formula & system & method & remark & result \\
\hline
0°-aligned MgCl2-on-HfS2 heterobilayer shifting laterally from AbC AbC to AbC BcA registry & stacking notation starts at the bottom, capitals mark anions, common in-plane lattice imposed on the layers & r2SCAN+rVV10 & not checked against measurements & interlayer sliding barrier out of the AbC AbC stacking 14.05 meV per unit cell; sliding barrier normalized by interface area, out of AbC AbC stacking 1.237 meV/Å^2; interlayer sliding barrier out of the AbC BcA stacking 7.65 meV per unit cell; peak interlayer shear stress out of AbC AbC stacking 278 MPa \\
parallel bilayer of CdI2-type ZnCl2 on HfS2 sliding from AbC AbC to AbC BcA stacking & stacking notation starts at the bottom, capitals mark anions, common in-plane lattice imposed on the layers & r2SCAN+rVV10 & not checked against measurements & interlayer sliding barrier out of the AbC AbC stacking 14.88 meV per unit cell; sliding barrier normalized by interface area, out of AbC AbC stacking 1.334 meV/Å^2; interlayer sliding barrier out of the AbC BcA stacking 7.77 meV per unit cell \\
bilayer of BiTeBr (Te-Bi-Br from the bottom) sliding from AbC AcB to AbC BaC stacking & site letters run upward through the stack, cations lowercase and anions uppercase & r2SCAN+rVV10 & not checked against measurements & barrier height for sliding out of AbC AcB stacking 16.92 meV per unit cell; peak interlayer shear stress out of AbC BaC stacking 277 MPa \\